formula	space group	system	theory	result	experimental value
NbP (niobium phosphide)	#109	-	PBEsol	lattice constant a 3.318 Å; lattice constant c 11.29 Å; density 6.619 g/cm³; mean distance to the nearest neighbour 2.518 Å; shortest distance from Nb to another atom 2.518 Å	a = 3.334, c = 11.378 Å (β, NbAs type), density = 6.5 g/cm³ (tetragonal, 298 K)
Na5MnO4	Pmn21	no spin	PBE	lattice constant a 7.708 Å; lattice constant b 6.082 Å; lattice constant c 5.939 Å; density 2.790 g/cm³; mean distance to the nearest neighbour 2.084 Å	-
indium gallium aluminum nitride InGa<sub>2</sub>Al<sub>2</sub>N<sub>5</sub>	#160	under biaxial strain of -0.8% in the (11-20) plane	r²SCAN	lattice constant a 3.194 Å; lattice constant c 39.42 Å; density 5.376 g/cm³; mean distance to the nearest neighbour 1.922 Å; shortest distance from Al to its first shell of neighbours 1.846 Å; longest distance from Al to its first shell of neighbours 1.946 Å	-
palladium platinum germanide Pd<sub>5</sub>PtGe<sub>3</sub>	#38	under biaxial strain of +1.5% in the (001) plane	PBEsol	lattice constant a 3.537 Å; lattice constant b 11.69 Å; lattice constant c 6.529 Å; density 11.63 g/cm³; mean distance to the nearest neighbour 2.508 Å; shortest distance from Ge to its first shell of neighbours 2.443 Å	-
titanium molybdenum nitride Ti<sub>3</sub>MoN<sub>2</sub>	#44	under biaxial strain of -2% in the (100) plane	r²SCAN	lattice constant a 4.257 Å; lattice constant b 4.092 Å; lattice constant c 8.424 Å; density 6.055 g/cm³; mean distance to the nearest neighbour 2.019 Å; shortest distance from Ti to its first shell of neighbours 1.974 Å	-
barium iron titanium oxide BaFe<sub>2</sub>TiO<sub>6</sub>	#146	-	PBEsol	lattice constant a 5.296 Å; lattice constant c 14.20 Å; density 5.675 g/cm³; mean distance to the nearest neighbour 2.000 Å	-
Hg<sub>5</sub>Se<sub>4</sub>Te	#119	-	PBEsol	lattice constant a 4.413 Å; lattice constant c 30.74 Å; density 8.022 g/cm³; mean distance to the nearest neighbour 2.677 Å; shortest distance from Te to its first shell of neighbours 2.789 Å; longest distance from Te to its first shell of neighbours 2.789 Å	-
indium aluminum arsenide In<sub>2</sub>Al<sub>3</sub>As<sub>5</sub>	#5	under biaxial strain of -1.5% in the (001) plane	PBEsol	lattice constant a 12.84 Å; lattice constant b 5.752 Å; lattice constant c 9.167 Å; density 4.662 g/cm³; mean distance to the nearest neighbour 2.477 Å; shortest distance from As to its first shell of neighbours 2.440 Å	-